DFT results

Calculations on a (100) surface slab of HfZrTa2Si2 (t ≈ 8 Å, outermost Ta atoms replaced with Mo) with HISS yield a net moment of 0.18 μB per atom.

Calculations on the tetragonal RbK2OsO4 (100) surface (I-4m2, No. 119) (film 12.7 angstroms in thickness) with PBEsol yield a net moment of 0.12 μB per atom.

With r²SCAN, we obtain for the tetragonal V4Ru3Co (110) surface (P4/mmm, No. 123) (film 4.2 angstroms in thickness) (remark: doubtful) a net moment of 0.24 μB per atom.

Calculations on the rhombohedral MgLa2VO6 (11-20) surface (R-3, No. 148) (film 11.1 angstroms in thickness) with HISS yield a net moment of 0.10 μB per atom.

Calculations on the trigonal CoPtCu4 (10-10) surface (P-3m1, No. 164) (film 9.0 angstroms in thickness) with HSE06 yield a net moment of 0.33 μB per atom.

Calculations on the monoclinic SrV3O8 (100) surface (C2/m, No. 12) (film 4.3 angstroms in thickness) with r2SCAN+rVV10 yield a net moment of 0.08 μB per atom.

Calculations on the (110) surface of tetrataenite (FeNi) (film 5.2 angstroms in thickness) with PBEsol+SOC yield a net moment of 1.74 μB per atom.

With HSE06, we obtain for tetragonal PuOI (P4/nmm, No. 129) a net moment of 1.67 μB per atom.

With PBEsol, we obtain for the tetragonal ScCoFeGe2 (100) surface (I-4m2, No. 119) (film 5.8 angstroms in thickness) a net moment of 0.29 μB per atom.

With HSE06, we obtain for the tetragonal CoPt2Ni (100) surface (I4/mmm, No. 139) (film 7.5 angstroms in thickness) (remark: doubtful: the cells may be in different spin or electronic states, so their differences needn't come from the stated change) a net moment of 1.07 μB per atom.

Calculations on the tetragonal MnRh2Sb (100) surface (I4/mmm, No. 139) (film 8.2 angstroms in thickness) with r²SCAN yield a net moment of 1.15 μB per atom.

Calculations on CrMo3Fe2 (Amm2) with PBEsol yield a net moment of 0.66 μB per atom.